When LiAuTe (F-43m) is calculated with a learned potential, at 300 K with vibrations, on a structure that the potential relaxed and DFT didn't, the volume at 300 K with vibrations by a learned potential is 21.95 Å³ per atom.

When Ho2AlSn2 (P4/mbm) is calculated with a learned potential, at 300 K with vibrations, on a structure that the potential relaxed and DFT didn't, the volume at 300 K with vibrations by a learned potential is 24.63 Å³ per atom.